r2SCAN meta-GGA run on RaHf(AsO4)2 (C2/m) finished: volume per atom = 16.5 A^3/atom
r2SCAN meta-GGA run on Hf2NbRu5B2 (P4/mbm) finished: mean Bader effective charge Q_B of Hf = 1.74 e, mean Bader effective charge Q_B of Nb = 1.22 e, mean Bader effective charge Q_B of Ru = -0.80 e, mean Bader effective charge Q_B of B = -0.35 e
r2SCAN meta-GGA run on MnFe3 (Pmm2) finished: site-projected magnetic moment of Mn = 3.55 μ_B
r²SCAN+rVV10 run on Cd(NO3)2·4H2O (Fdd2) finished: energy above the hull (EAH) = 0.0 meV atom⁻¹, E_coh = 3.66 eV per atom, mass density = 2.69 g/cm^3; vs experiment: density = 2.455 g/cm³ (given as specific gravity)